DFT results

hexagonal Ti3Ir3Si2Ge in P-6, hexagonal was studied in r²SCAN (remark: doubtful: the cell and its end members may not have kept one structure), where its energy of mixing from TiIrGe and TiIrSi in the P-62m structure equals -14.05 meV/atom.